DFT results

ceria (ceric oxide) in Fm-3m, Pt<sub>i</sub> defect
functional: r2SCAN with HSE06 band edges
remark: a lower state may be missing; an unsure finite-size correction; such peaks were too low in GaN
peak photon energy emitted if hole capture by the +3 charge state is radiative: 0.64 eV

4-atom silver nucleus on the clean RuO<sub>2</sub>(110) surface, lowest heaped or upright form
functional: DFT (PBEsol)
remark: the slab's magnetism may be an artefact
r<sub>min</sub>(Ag-Ag) within the cluster: 2.63 angstrom
d<sub>min</sub>(O_surf): 2.12 angstrom
cluster net charge from Bader analysis: 1.01 e
net Hirshfeld spin moment of the cluster: 0.0 Bohr magnetons
energy to detach the cluster from the support with its shape held frozen (positive if bound): 4.65 eV

shorted capacitor of wurtzite Al0.67Sc0.33N (0001) on Pt(111) and under Hf-ended HfN(111), 8 cation planes thick, ordered alloy with zigzag chains of the rarer cation, fcc Pt and rock-salt HfN strained to fit the film, abrupt single-domain model
functional: RPBE on r2SCAN+rVV10 geometries
remark: not checked against measurements; a band edge may be pinned at the Fermi level
polarisation-induced change in mean electron barrier Δφ<sub>n</sub> (both interfaces, up state minus down state): -0.56 eV

perfect crystal of CsCl-type IrAl, pulled normal to (112) at 0 K with the lateral lattice held and no shear, in its smallest cell, which allows no slip, tension positive
functional: r2SCAN meta-GGA
normal stress at 0% strain: 0.1 GPa
normal stress at 3% strain: 11.2 GPa
normal stress at 6% strain: 18.9 GPa
normal stress at 9% strain: 24.9 GPa
normal stress at 12% strain: 29.0 GPa
normal stress at 15% strain: 31.6 GPa

P63mc 4H-SiC with 1.56% substitution of C by Tl (7.6×10²⁰ cm⁻³), periodic array of neutral dopants, site beside 4 Si (hexagonal), at the undoped r2SCAN lattice, site symmetry 3m, no spin-orbit coupling
functional: r2SCAN meta-GGA
remark: not checked against measurements; another form is close in energy, and other methods may prefer it
net magnetisation per impurity atom: 1 Bohr magnetons
spin magnetic moment at the Tl site: 0.21 Bohr magnetons
magnetic moment on the neighbours of Tl: 0.18 Bohr magnetons

intermediate formed during F⁻-induced Si–O scission of the SiO<sub>2</sub> model cluster Si(OH)<sub>2</sub>F-OSiH<sub>3</sub> in water, 4 further explicit waters, etchant at 1 mol/L, associative path; at this point: adduct
functional: B3LYP-D4/C-PCM
Si–O distance to the leaving group: 1.665 angstrom

α-cristobalite SiO<sub>2</sub>(101) surface with 4.9 single silanol groups per nm², band of the C-C stretch of CH bonded to two C and Hf (the lower in wavenumber of 2 such; 2 modes per cell) at the reacting site after the step O-H* + HfCp2Cl2 → O-Hf(C5H5)2Cl* + HCl, 1.6 nm² cell
functional: rev-vdW-DF2
remark: the product may have lower forms
bond length averaged over the stretching bonds: 1.421 angstrom

reaction Al(dmap)* → Al* + dmap* on Al-terminated NiAl(100), dmap: 1-dimethylamino-2-propoxide
functional: r2SCAN+rVV10//rev-vdW-DF2
remark: the same calculation in rev-vdW-DF2 missed its lab check; DFT didn't follow the whole path
activation barrier relative to the adsorbed reactant: 1.31 eV

SiO<sub>2</sub>/Si(001) interface, Si atom (bonded to 3 Si at 2.35 to 2.45 Å; 0.0 Å from the defect's centre; 0.5 Å into the Si from the interface) at a Si dangling bond (backed by three Si) (charge -1; 0.5 Å into the Si from the interface) in a stack
functional: HSE06 hybrid DFT
remark: one small model of the interface
ground-state intrinsic atomic orbital charge q<sub>IAO</sub> of Si: -0.30 e

β-Si3N4(0001) with 6.0 NH2 and 6.0 NH per nm², reaction N-H* + ScCp3 → N-Sc(C5H5)2* + CpH (first ligand exchange), 1.50 nm² cell
functional: rev-vdW-DF2//r2SCAN+rVV10
remark: r2SCAN+rVV10 missed its lab check on barriers
activation energy E<sub>a</sub> measured from the adsorbed state: 1.44 eV
ΔE<sub>TS</sub> (vs. separated reactants): 0.61 eV
reverse activation barrier E<sub>a</sub>,r with respect to the adsorbed products: 0.82 eV
overall activation energy (maximum energy increase from any state to any later state, including desorption): 1.44 eV

a-Mo<sub>36</sub>Si<sub>54</sub>N<sub>10</sub>, melt-quenched
functional: LDA on PBEsol geometries
remark: a learned potential made the glass
density of states at the Fermi energy N(E<sub>F</sub>): 0.43 states/(eV atom)

gas-phase protolysis NiCp2 + CH3C(O)OH → Ni(CH3C(O)O)Cp + CpH
functional: PW6B95-D3(BJ)//ωB97X-D3(BJ)
remark: the same calculation in ωB97M-V missed its lab check on transition metals' reaction enthalpies
ΔH<sub>rxn</sub> at 298 K: 34.9 kJ mol⁻¹